Computed values

| Crystal | Case | Theory | Remark | Result |
|---|---|---|---|---|
| a-InGaZnO (In:Ga:Zn = 2:1:2) with one O atom replaced by Cl | mean over sites | HSE06 (relaxed in HSE06) | a learned potential made the glass; not checked against measurements | ΔE for filling V_O with ½Cl2 (q = 0 → +1, EF = E_CBM, negative if favorable) -1.56 eV |
| pair of neutral Ga and Os atoms in vacuum | lowest electronic state found, head-on collision, by centre-of-mass energy | scalar-relativistic ωB97M-V | not checked against measurements; lacks spin-orbit coupling, which matters here | apsis of the collision at 1 eV 1.875 Å; apsis of the collision at 3 eV 1.766 Å; apsis of the collision at 10 eV 1.603 Å; apsis of the collision at 30 eV 1.386 Å; apsis of the collision at 100 eV 1.118 Å |
| P42/nmc tetragonal Hf0.5Zr0.5O2 containing 12.5% tellurium on the metal sites | stress-free, one quasi-random Hf14Zr14Te4O64 cell | HSE06 | not checked against measurements; the tetragonal cell is distorted, and is tetragonal only on average | calculated Eg (counting any defect levels) 4.6 eV |
| short-circuited TiN(111)/Pca2_1-Hf0.5Zr0.5O2(001)/TiN(111) heterostructure with each electrode terminated by its Ti plane | 8 cation planes thick, ordered alloy, rock-salt TiN strained to fit the film, abrupt single-domain model, polarization counted from cubic fluorite, with 1/2 N added for each outermost cation at its top interface, at the top electrode | LDA on r2SCAN+rVV10 geometries | the same calculation in r2SCAN+rVV10 missed its lab check; a band edge is near the Fermi level in r2SCAN+rVV10, so carriers may spill into the film; includes any change in the interface's bonding | switching-induced shift of the electron injection barrier (P away from minus toward the electrode) 0.67 eV |
| gaseous RhF2Cl | name: chlorodifluororhodium | B2GP-PLYP-D3(BJ)//ωB97X-D3(BJ) | not checked against measurements | ionization energy without geometry relaxation 11.18 eV; ionization energy (adiabatic) 11.04 eV; vertical EA 3.25 eV |
| single Pb atom on free-standing monolayer 1H-TaS2 with a single Ta vacancy | where it lands, in a periodic sheet of 47 atoms | rev-vdW-DF2 | - | electron work function at the surface on the atom's side 5.54 eV |
| a shorted capacitor of tetragonal (P4mm) PbTiO3 (001) between SrO-ended SrRuO3(001) electrodes | 17 cation planes thick, ending in TiO2, cubic perovskite SrRuO3 strained to fit the film, abrupt single-domain model, with Zr in place of all the outermost cations at its top interface, polarized toward the top interface, planes counted from the interface that the polarization points away from | r2SCAN+rVV10 | not checked against measurements | out-of-plane component of the cation–anion relative polar displacement for cation layer 13 0.23 Å; out-of-plane component of the cation–anion relative polar displacement for cation layer 14 0.28 Å; out-of-plane component of the cation–anion relative polar displacement for cation layer 15 0.23 Å; out-of-plane component of the cation–anion relative polar displacement for cation layer 16 0.27 Å; out-of-plane component of the cation–anion relative polar displacement for cation layer 17 0.44 Å |
| gas-phase dissociative ionization e⁻ + Hf(NMe2)2(OH)2 → Hf(NMe2)(OH)2 + NMe2⁺ + 2 e⁻ | - | B2GP-PLYP-D3(BJ)//ωB97X-D3(BJ) | not checked against measurements; a ground state's spin is unsure; the ion is taken intact, though it has a lower isomer | thermodynamic threshold (T = 0 K) 12.84 eV |